Calculated properties

At the r2SCAN level, an Au-for-Mg substitution in rock-salt MgO (net charge: +1, number of unpaired electrons: 2) shows an onsite force constant Φ_ii of the gold atom along any direction of 22.3 eV/Å².
According to HSE06, Au on Zn's site in ZnInGaO4 (R3m) (ordered model, charge +1) (remark: its small supercell probably lowers the symmetry) has a minimum principal value of the onsite force-constant tensor Φ_ii of the gold atom of 9.1 eV/Å², an intermediate principal value of the onsite force-constant tensor Φ_ii of the gold atom of 35.4 eV/Å² and an on-site force constant of Au along the stiffest direction of 35.9 eV/Å².
At the HSE06 level, Au on C's site in 3C-SiC (F-43m) (charge +3) (remark: from a small supercell, whose images affect the defect strongly) shows an onsite force constant Φ_ii of the gold atom along any direction of 16.3 eV/Å².